Simulation summary

Formula	Case	Theory	Shortest distance from the molecule's O to the surface's Ru [Å]	Height of the precursor's Ru above the undisturbed layer's top heavy atom [Å]	Net Bader charge of the adsorbed molecule [e]
Ru (0001), bare	RuO4 adsorbed on a full inhibitor layer of benzotriazole (bound by benzotriazole → C6H5N3*; 1.9 per nm²), less one molecule per cell,, A = 1.57 nm² per cell	r²SCAN+rVV10	1.95	0.5	-1.40